Calculated properties

## amorphous InGaZnO4 with 6.9 OH/nm², band of the twist of CH2 bonded to C and N (mixed with the rock of CH3 bonded to C; the lower in wavenumber of 2 such; one mode per cell) at the reacting site before the step O-H* + O-SiH2(NEt2)* → (O)2SiH2* + HNEt2 (earlier: SiH2(NEt2)2 binds at O-H and loses NEt2 as HNEt2), 1.2 nm² cell
rev-vdW-DF2 results
remark: not checked against measurements; one small patch, and a learned potential made the glass
infrared band strength per cell for out-of-plane polarisation: 3.2 km/mol

## diamond (carbon), substitutional O atom adjacent to a substitutional O atom, charge +1, Cs symmetry
HSE06 at r²SCAN's lattice results
average O–C bond length over 2 neighbors, defect's O with the shorter nearest-C distance, 96-site supercell, single k-point: 1.401 Å
average O–C bond length over 3 neighbors, defect's O with the longer nearest-C distance, 96-site supercell, single k-point: 1.509 Å

## c-boron nitride, B-site Au
r²SCAN results
remark: the spin is unsure
number of unpaired electrons per defect of charge +2: 2
number of unpaired electrons per defect of charge +1: 3
number of unpaired electrons per defect of charge 0: 2
number of unpaired electrons per defect of charge -1: 1
number of unpaired electrons per defect of charge -2: 0.0
local magnetic moment on the Au atom in charge state +2, within its PAW sphere: 0.54 μB

## shorted capacitor of wurtzite Al0.67Sc0.33N (0001) on Pt(111) and under W-ended WN(0001), 8 cation planes thick, ordered alloy with zigzag chains of the rarer cation, fcc Pt and NiAs-type WN strained to fit the film, abrupt single-domain model, polarized away from the top interface
RPBE on r²SCAN+rVV10 geometries results
remark: not checked against measurements
internal electric field along the film normal (positive along the polarization): 7.9 MV/cm